crystal  space group  theory  remark  direct absorption edge (α = 1 μm⁻¹) [eV]  calculated excess of the optical onset over the energy gap [eV]  direct absorption edge (α = 10 μm⁻¹) [eV]  optical absorption coefficient for vertical transitions at a wavelength of 589 nm [per μm]  ideal solar cell efficiency for a 0.5 μm thick absorber with direct absorption only [%]
Sr2(CN2)BrCl  Cm  r²SCAN shifted to the HSE06 gap  -  5.93  0.58  5.99  0.00  0.0
monoclinic NH₄SbF₆  C2/c  r²SCAN+rVV10 shifted to the HSE06 gap  -  7.98  0.30  8.34  0.00  0.0
triclinic V₂Ba₂O₇  P1̄  r²SCAN shifted to the HSE06 gap  -  5.20  0.05  5.31  0.00  0.0
tetragonal Mg₂TlCs₂F₇  I4/mmm  r²SCAN shifted to the HSE06 gap  -  6.05  0.03  6.07  0.00  0.0
monoclinic CuY₂B₄O₁₀  P2₁/c  r²SCAN shifted to the HSE06 gap  -  3.96  0.13  5.02  0.00  0.0
AgIn(SeO4)2  C2/m  r²SCAN shifted to the HSE06 gap  -  3.44  0.62  5.19  0.00  1.7
tetragonal CuRa₂Si₂O₇  P4̄2₁m  r²SCAN shifted to the HSE06 gap  -  3.88  0.01  3.89  0.00  0.1
rhombohedral IrLi₂NaCl₆  R3  r²SCAN shifted to the HSE06 gap  -  3.74  0.06  3.93  0.00  0.4
LiNbO3  C2/m  r²SCAN shifted to the HSE06 gap  -  5.29  0.13  5.49  0.00  0.0
monoclinic Ca₄PI₅  C2/m  r²SCAN+rVV10 shifted to the HSE06 gap  -  2.99  0.08  3.58  0.00  4.4
monoclinic C₄H₉Cl₃Sn  P2₁/m  r²SCAN+rVV10 shifted to the HSE06 gap  -  4.57  0.07  4.65  0.00  0.0
tetragonal AlFeLiF₆  P4₂nm  r²SCAN+U shifted to the HSE06 gap  -  7.92  3.52  8.60  0.00  0.0
monoclinic CaBF₅  C2/c  r²SCAN shifted to the HSE06 gap  -  9.07  0.06  10.80  0.00  0.0
triclinic C₁₄H₁₄N₄O₂  P1̄  r²SCAN+rVV10 shifted to the HSE06 gap  -  4.88  0.04  4.93  0.00  0.0
rhombohedral TmDy₃S₆  R3̄  r²SCAN+rVV10 shifted to the HSE06 gap  4f levels left out  3.73  0.12  4.02  0.00  0.5
orthorhombic MnLiK₂Cl₅  Cmc2₁  r²SCAN+U+rVV10 shifted to the HSE06 gap  -  5.50  0.15  6.37  0.00  0.0
CaAgPuCl6  P-31c  r²SCAN+rVV10 shifted to the HSE06 gap  -  4.93  1.43  5.90  0.00  0.2
NaNpBr5  C2/c  r²SCAN+rVV10 shifted to the HSE06 gap  -  3.18  0.41  3.57  0.00  2.9
chalcopyrite AlGaN₂  -  r²SCAN shifted to the HSE06 gap  -  4.26  0.03  5.07  0.00  0.0
triclinic C₆H₁₈AsCl₂NSi₂  P1̄  r²SCAN+rVV10 shifted to the HSE06 gap  -  4.93  0.11  5.33  0.00  0.0
triclinic Pd₃Na₂O₇  P1̄  r²SCAN shifted to the HSE06 gap  -  2.82  0.08  3.47  0.00  6.6
C6H4AgNO2  P21/c  r²SCAN+rVV10 shifted to the HSE06 gap  -  3.45  0.06  3.64  0.00  1.5
tetragonal Hf₃Sr₄O₁₀  I4/mmm  r²SCAN shifted to the HSE06 gap  -  5.88  0.59  6.22  0.00  0.0
tetragonal Ga₂FeS₄  I4̄2m  r²SCAN shifted to the HSE06 gap  -  2.99  0.25  3.51  0.00  3.9